Computed values

When RbCuHgS₂ (Cccm) is calculated with r²SCAN+rVV10, the volume per atom is 23.0 A^3/atom.
We ran r²SCAN+U fit to orders, Monte Carlo on MgNi3O4 (Pm-3m) (transition: Néel) and found that its T_N from exchange constants fitted to spin-configuration energies is 337 K.
When As2Se2S (Cmc21) is calculated with a fit to the RPA's screening (on r²SCAN's bands), the screening parameter is 1.21 Å⁻¹.
When NiVO₃ (Cmcm) is calculated with HSE, the computed energy gap is 3.65 eV.